GaMoO3 [R32]
functional: r2SCAN+U+rVV10
atomic volume: 10.7 Å³/atom

Cs2NaCuCl6 [Fm-3m]
functional: r2SCAN+rVV10
μ0M: 0.00 T

intermetallic LiIr(0001) surface [P-6m2, hexagonal], same orientation, cut at a different position
functional: PBE
surface energy per unit area: 1.68 J/m2

intermetallic YPt2Ga3 [Cmmm, orthorhombic]
functional: r2SCAN
atomic volume: 17.5 Å³/atom

La3DyFe4O12 [Pm]
functional: r2SCAN linear response, mean field
molecular-field Néel point from a linear-response calculation: 878 K

GaV2O5 [Cc]
functional: r2SCAN+U
D_calc: 5.14 g/cm³
formation energy with respect to competing phases: 20 meV/atom

intermetallic TiCoBi [F-43m, cubic]
functional: HSE06
calculated minimum direct band gap: 2.17 eV

MgMn2Sb2 [P42/nmc]
functional: r2SCAN+rVV10
ΔEf: -0.25 eV atom⁻¹

indium zirconium fluoride InZrF6 [Fm-3m, cubic]
functional: r2SCAN
D_calc: 3.29 g/cm³
E_coh per atom: 4.97 eV atom⁻¹

magnesium tin telluride Mg2SnTe4 [I-4, tetragonal]
functional: PBE
ΔEf: -0.53 eV atom⁻¹

Fe3NiZnB4 [Imm2]
functional: r2SCAN
bulk modulus B0: 213 GPa

radium magnesium chloride Ra2MgCl6 [P2_1/c, monoclinic]
functional: HSE06
calculated Eg: 6.55 eV